Simulation summary

crystal; system; theory; remark; result
gaseous NiCl2(NMe3); name: dichloro(trimethylamine)nickel; G0W0@ωB97X-D3(BJ)//ωB97X-D3(BJ); not checked against measurements; "binding energy of occupied level 13 (counted from the highest, with levels of like energy grouped) 12.2 eV; binding energy of occupied level 14 (counted from the highest, with levels of like energy grouped) 12.7 eV; binding energy of occupied level 15 (counted from the highest, with levels of like energy grouped) 13.2 eV; binding energy of occupied level 16 (counted from the highest, with levels of like energy grouped) 13.2 eV; binding energy of occupied level 17 (counted from the highest, with levels of like energy grouped) 13.7 eV; binding energy of occupied level 18 (counted from the highest, with levels of like energy grouped) 14.0 eV"
gaseous MoCl3Br; name: bromotrichloromolybdenum; G0W0@ωB97X-D3(BJ)//ωB97X-D3(BJ); not checked against measurements; binding energy of occupied level 13 (counted from the highest, with levels of like energy grouped) 25.2 eV
gaseous GaMe(NCO); name: (isocyanato)(methyl)gallium; G0W0@ωB97X-D3(BJ)//ωB97X-D3(BJ); not checked against measurements; binding energy of occupied level 13 (counted from the highest, with levels of like energy grouped) 33.3 eV
gaseous Fe(OAc)2; name: bis(acetato)iron; G0W0@ωB97X-D3(BJ)//ωB97X-D3(BJ); not checked against measurements; "binding energy of occupied level 13 (counted from the highest, with levels of like energy grouped) 13.4 eV; binding energy of occupied level 14 (counted from the highest, with levels of like energy grouped) 14.0 eV; binding energy of occupied level 15 (counted from the highest, with levels of like energy grouped) 14.3 eV; binding energy of occupied level 16 (counted from the highest, with levels of like energy grouped) 14.6 eV; binding energy of occupied level 17 (counted from the highest, with levels of like energy grouped) 14.7 eV; binding energy of occupied level 18 (counted from the highest, with levels of like energy grouped) 16.2 eV"
gaseous GeCl3(NiPr2); name: trichloro(diisopropylamino)germane; G0W0@ωB97X-D3(BJ)//ωB97X-D3(BJ); -; "binding energy of occupied level 13 (counted from the highest, with levels of like energy grouped) 14.9 eV; binding energy of occupied level 14 (counted from the highest, with levels of like energy grouped) 15.3 eV; binding energy of occupied level 15 (counted from the highest, with levels of like energy grouped) 15.9 eV; binding energy of occupied level 16 (counted from the highest, with levels of like energy grouped) 16.8 eV; binding energy of occupied level 17 (counted from the highest, with levels of like energy grouped) 17.6 eV; binding energy of occupied level 18 (counted from the highest, with levels of like energy grouped) 19.2 eV"
gaseous ScCl3(thf); name: trichloro(tetrahydrofuran)scandium; G0W0@ωB97X-D3(BJ)//ωB97X-D3(BJ); not checked against measurements; "binding energy of occupied level 13 (counted from the highest, with levels of like energy grouped) 16.4 eV; binding energy of occupied level 14 (counted from the highest, with levels of like energy grouped) 16.6 eV; binding energy of occupied level 15 (counted from the highest, with levels of like energy grouped) 18.5 eV; binding energy of occupied level 16 (counted from the highest, with levels of like energy grouped) 21.2 eV; binding energy of occupied level 17 (counted from the highest, with levels of like energy grouped) 21.3 eV; binding energy of occupied level 18 (counted from the highest, with levels of like energy grouped) 23.6 eV"
gaseous Ti(NEt2)2; name: bis(diethylamido)titanium; G0W0@ωB97X-D3(BJ)//ωB97X-D3(BJ); not checked against measurements; "binding energy of occupied level 13 (counted from the highest, with levels of like energy grouped) 15.2 eV; binding energy of occupied level 14 (counted from the highest, with levels of like energy grouped) 15.6 eV; binding energy of occupied level 15 (counted from the highest, with levels of like energy grouped) 15.9 eV; binding energy of occupied level 16 (counted from the highest, with levels of like energy grouped) 18.6 eV; binding energy of occupied level 17 (counted from the highest, with levels of like energy grouped) 20.4 eV; binding energy of occupied level 18 (counted from the highest, with levels of like energy grouped) 22.6 eV"
gaseous ZrCpH; name: (cyclopentadienyl)hydridozirconium; G0W0@ωB97X-D3(BJ)//ωB97X-D3(BJ); not checked against measurements; "binding energy of occupied level 13 (counted from the highest, with levels of like energy grouped) 22.9 eV; binding energy of occupied level 14 (counted from the highest, with levels of like energy grouped) 27.2 eV; binding energy of occupied level 15 (counted from the highest, with levels of like energy grouped) 35.3 eV; binding energy of occupied level 16 (counted from the highest, with levels of like energy grouped) 36.4 eV"
gaseous WF5(OiPr); name: pentafluoro(isopropoxo)tungsten; G0W0@ωB97X-D3(BJ)//ωB97X-D3(BJ); not checked against measurements; "binding energy of occupied level 13 (counted from the highest, with levels of like energy grouped) 17.5 eV; binding energy of occupied level 14 (counted from the highest, with levels of like energy grouped) 17.7 eV; binding energy of occupied level 15 (counted from the highest, with levels of like energy grouped) 18.3 eV; binding energy of occupied level 16 (counted from the highest, with levels of like energy grouped) 18.6 eV; binding energy of occupied level 17 (counted from the highest, with levels of like energy grouped) 20.9 eV; binding energy of occupied level 18 (counted from the highest, with levels of like energy grouped) 23.5 eV"
gaseous As(NMe2); name: (dimethylamido)arsenic; G0W0@ωB97X-D3(BJ)//ωB97X-D3(BJ); "not checked against measurements; a ground state's spin is unsure"; "binding energy of occupied level 13 (counted from the highest, with levels of like energy grouped) 17.6 eV; binding energy of occupied level 14 (counted from the highest, with levels of like energy grouped) 18.4 eV; binding energy of occupied level 15 (counted from the highest, with levels of like energy grouped) 21.0 eV; binding energy of occupied level 16 (counted from the highest, with levels of like energy grouped) 21.3 eV; binding energy of occupied level 17 (counted from the highest, with levels of like energy grouped) 23.3 eV; binding energy of occupied level 18 (counted from the highest, with levels of like energy grouped) 28.0 eV"
gaseous Sn(tBu); name: (tert-butyl)tin; G0W0@ωB97X-D3(BJ)//ωB97X-D3(BJ); not checked against measurements; binding energy of occupied level 13 (counted from the highest, with levels of like energy grouped) 25.1 eV
gaseous Sb(CF3)2; name: bis(trifluoromethyl)antimony; G0W0@ωB97X-D3(BJ)//ωB97X-D3(BJ); not checked against measurements; "binding energy of occupied level 13 (counted from the highest, with levels of like energy grouped) 23.4 eV; binding energy of occupied level 14 (counted from the highest, with levels of like energy grouped) 23.6 eV; binding energy of occupied level 15 (counted from the highest, with levels of like energy grouped) 38.1 eV; binding energy of occupied level 16 (counted from the highest, with levels of like energy grouped) 40.7 eV"
gaseous P(NEtMe)2(OH); name: bis(ethylmethylamino)(hydroxy)phosphine; G0W0@ωB97X-D3(BJ)//ωB97X-D3(BJ); -; "binding energy of occupied level 13 (counted from the highest, with levels of like energy grouped) 15.8 eV; binding energy of occupied level 14 (counted from the highest, with levels of like energy grouped) 16.4 eV; binding energy of occupied level 15 (counted from the highest, with levels of like energy grouped) 17.0 eV; binding energy of occupied level 16 (counted from the highest, with levels of like energy grouped) 18.4 eV; binding energy of occupied level 17 (counted from the highest, with levels of like energy grouped) 19.6 eV"
gaseous RhCp(C4H6); name: (butadiene)(cyclopentadienyl)rhodium; G0W0@ωB97X-D3(BJ)//ωB97X-D3(BJ); not checked against measurements; "binding energy of occupied level 13 (counted from the highest, with levels of like energy grouped) 16.6 eV; binding energy of occupied level 14 (counted from the highest, with levels of like energy grouped) 17.5 eV; binding energy of occupied level 15 (counted from the highest, with levels of like energy grouped) 17.6 eV; binding energy of occupied level 16 (counted from the highest, with levels of like energy grouped) 18.0 eV; binding energy of occupied level 17 (counted from the highest, with levels of like energy grouped) 20.4 eV; binding energy of occupied level 18 (counted from the highest, with levels of like energy grouped) 22.5 eV"
gaseous Ni(CO)2(NCMe); name: (acetonitrile)dicarbonylnickel; G0W0@ωB97X-D3(BJ)//ωB97X-D3(BJ); not checked against measurements; "binding energy of occupied level 13 (counted from the highest, with levels of like energy grouped) 17.2 eV; binding energy of occupied level 14 (counted from the highest, with levels of like energy grouped) 19.1 eV; binding energy of occupied level 15 (counted from the highest, with levels of like energy grouped) 24.5 eV; binding energy of occupied level 16 (counted from the highest, with levels of like energy grouped) 28.3 eV; binding energy of occupied level 17 (counted from the highest, with levels of like energy grouped) 35.1 eV"
gaseous SiCl3(OMe); name: trichloro(methoxy)silane; G0W0@ωB97X-D3(BJ)//ωB97X-D3(BJ); not checked against measurements; "binding energy of occupied level 13 (counted from the highest, with levels of like energy grouped) 23.4 eV; binding energy of occupied level 14 (counted from the highest, with levels of like energy grouped) 25.6 eV; binding energy of occupied level 15 (counted from the highest, with levels of like energy grouped) 26.5 eV; binding energy of occupied level 16 (counted from the highest, with levels of like energy grouped) 32.2 eV"